DFT results

Within r2SCAN meta-GGA, orthorhombic lanthanum dititanate (Cmc2₁) (biaxially strained by -1.5% in the (001) plane) is found to have a calculated smallest direct gap of 3.660 eV. When unstrained La2Ti2O7 (P21) is measured, the optical gap is 4.0 eV.

Within PBE+D3(BJ), CsCdF2I (Pmmm) (on the lattice of CsPbF2I) is found to have a calculated smallest direct gap of 1.906 eV.